Calculated properties

Nb6Mo5Ge in C2/m, neutral vacant niobium site (Vac(Nb)) (next to 1 Ge, 7 Mo and 6 Nb), relative to the pure elements, supercell of 24 atoms
functional: DFT (PBEsol)
defect formation energy: 4.08 eV

Ba3OsRu2Rh3P6 in F222
functional: BEEF-vdW
remark: doubtful: it includes the strain energy of another functional's geometry
energy of mixing from BaRuRhP2 and BaOsRhP2 in the I-4m2 structure: -1.715 meV/atom

Co7Ge3Si in P3m1
functional: PET-OMat-S (machine-learned potential)
shear modulus (Hill average): 58.11 GPa
Young's modulus (Hill average): 156.2 GPa
elastic constant C11: 282.5 GPa
elastic constant C12: 176.1 GPa
elastic constant C13: 101.4 GPa
elastic constant C33: 217.8 GPa

NbIr8 in I4/mmm
functional: DFT (PBEsol)
elastic constant C33: 583.3 GPa
elastic constant C44: 266.6 GPa
Poisson's ratio (Hill average): 0.245
longitudinal speed of sound in a polycrystal: 5.611 km/s
transverse speed of sound in a polycrystal: 3.259 km/s
elastic Debye temperature: 443.1 K

CdSnO2 in P1, neutral vacant oxygen site (Vac(O)) (next to 3 Cd and 1 Sn), 24 atoms/cell
functional: HSE06+D3(BJ)
calculated widest gap near the Fermi level: 1.426 eV
calculated gap between filled and empty levels: 1.426 eV

(001)-oriented PtCuZn3 surface in C2/c, t_film = 6.5 Å
functional: AM05
work function: 4.51 eV

PtPd3 in I4/mmm
functional: DFT (r2SCAN)
lattice constant a: 3.921 Å
lattice constant c: 7.790 Å
density: 14.26 g/cm³
mean distance to the nearest neighbour: 2.764 Å
shortest distance between two atoms: 2.764 Å

Ga2TeS in C2/m, isolated sheet, 1L nanosheet
functional: PBEsol+D3(BJ)
mean electron mass: 0.19 electron masses

SnO in Pca21
functional: DFT-LDA
remark: doubtful: it includes the strain energy of another functional's geometry
energy of formation: -1.45 eV per atom
experiment: SnO (P4/nmm): formation enthalpy = -280.7 kJ/mol (298 K)

Ti4O5 in I4/m, hydrogen incorporated on the oxygen sublattice (H(O)) (4-fold site), 1 in every 20 substituted
functional: HISS
density of states within about 0.4 eV of the Fermi level: 0.182 states/eV per atom

(11-20)-oriented CsBiSTe surface in R3m, t_film = 10.9 Å
functional: DFT-LDA
remark: doubtful: it includes the strain energy of another functional's geometry
surface energy: 0.44 J/m²

MgBiO3 in R3, beryllium incorporated on the magnesium sublattice (Be(Mg)) (site 1 of 2), 1 in every 8 substituted
functional: hybrid DFT (HSE06)
calculated widest gap near the Fermi level: 1.928 eV
calculated gap between filled and empty levels: 1.928 eV

Ti8Nb2C7N in Pm, dopant pair: middle
functional: DFT (r2SCAN)
density of states within about 0.4 eV of the Fermi level: 0.363 states/eV per atom
interaction energy of the pair (negative for attraction): 0.019 eV

Y2Ir2O7 in Fd-3m, Se substituting for O (next to 2 Ir), 1 in 28
functional: optB88-vdW
density of states within about 0.4 eV of the Fermi level: 0.462 states/eV per atom

NpOs2Si2 in I4/mmm
functional: DFT (PBEsol)
density of states within about 0.2 eV of the Fermi level: 2.087 states/eV per atom
spin polarisation near the Fermi level: 72.60 %
largest spin moment on one atom: 3.256 μB

Sc6As5Se in C2/m, neutral interstitial scandium (Sc(i)), 36 atoms/cell
functional: SCAN+rVV10
density of states within about 0.4 eV of the Fermi level: 0.363 states/eV per atom

Mg2PdIn in P4/mmm
functional: DFT-LDA
volume: 17.5 Å³ per atom

(11-20)-oriented Pt2CuIn4 surface in R-3m, t_film = 10.7 Å
functional: MS0
remark: doubtful: it includes the strain energy of another functional's geometry
surface energy: 0.96 J/m²

(110)-oriented NiBiO4 surface in I41md, t_film = 7.1 Å
functional: HISS
remark: doubtful: this k-mesh is coarse for a metal
electron affinity: 6.45 eV

L10 VIr in P4/mmm
functional: MGGAC
density of states within about 0.4 eV of the Fermi level: 1.011 states/eV per atom

BaMgAu2Zn in I-4m2, (100) surface, 6.5 Å film
functional: PET-OMAD-S (machine-learned potential)
surface energy: 0.74 J/m²

(11-20)-oriented CsSrBiBr6 surface in P312, t_film = 3.8 Å
functional: HISS
remark: doubtful: it includes the strain energy of another functional's geometry
surface energy: 0.18 J/m²

(010)-oriented Sc6PtCu5 surface in Cmmm, t_film = 13.6 Å
functional: DFT (r2SCAN)
calculated band gap: 0.00 eV

CsRb2Ag3Bi2 in R-3m, mercury incorporated on the silver sublattice (Hg(Ag)), 1 in every 12 substituted
functional: r2SCAN+D3(BJ)-ATM
remark: doubtful: the k-mesh, or the interpolation on it, may be too coarse
substitution energy: 0.26 eV